Hf5Ga2C3 in R-3m / r2SCAN / density: 11.46 g/cm³ / energy above competing phases: 9 meV/atom / cohesive energy: 6.99 eV/atom / states at Fermi level: 0.23 per eV per atom
Nb5Ga4 in P6_3/mcm, (10-10) face / r2SCAN / surface energy: 2.03 J/m²
RbPt5Ge2 in Immm / r2SCAN (remark: with spin-orbit coupling) / energy above competing phases: 51 meV/atom
Ba2CdAs2 in Cmc21 / optB86b-vdW / formation energy: -1.01 eV per atom
CaAg5In in I-4m2 / r2SCAN / formation energy: -0.19 eV per atom
LiWO2(AsO4) in Pna2_1 / HSE06 / calculated least direct gap: 4.76 eV
Mg2CdS3 in Cc, (010) face / r2SCAN+rVV10 / semilocal electron affinity: 3.68 eV / semilocal ionisation energy: 6.77 eV
KAuTe in P6_3/mmc, (11-22) face / r2SCAN / surface energy: 0.28 J/m²
Sm2Te5 in Cmcm / r2SCAN+rVV10 / volume: 30.3 Å³ per atom
BiSb2Se2 in C2/m, spin polarisation off / r2SCAN+D4 / calculated band gap: 0.00 eV
Rb8Na in I4/mmm / r2SCAN+rVV10 (remark: the magnetic order is undecided) / magnetic moment: 0.01 μB per atom
Ag3Al in Pmmn, (011) face / r2SCAN / surface energy: 1.03 J/m²
ZrV2N in P4/nmm, (001) surface / r2SCAN / surface energy: 1.47 J/m²
ScHfCN in R3m, (10-14) surface / RPA, on RPBE's structures / adsorption energy of CO in the RPA: -1.08 eV
Sc5ZrN4 in C2/m, (100) face / r2SCAN+rVV10 / work function: 2.74 eV
MnFeSi2 in P2_1, (111) face / r2SCAN / surface energy: 2.01 J/m²